When the reaction La-O-H* + LaCp3 → La-O-La(C5H5)2* + CpH (next cycle's ligand exchange; following O-H* + LaCp3 → O-La(C5H5)2* + CpH and then O-La(C5H5)2* + H2O → O-La(C5H5)(OH)* + CpH and then O-La(C5H5)(OH)* + H2O → O-La(OH)2* + CpH; the grafted La is bonded to two O and two OH of the surface) on α-cristobalite SiO2(101) with 4.9 single silanols per nm² (1.63 nm² cell) is calculated with r2SCAN+rVV10 (remark: the reference surface relaxed to a lower form; the starting fragment isn't quite the equation's), the La–O interatomic distance for the new bond in the product structure is 2.32 Å.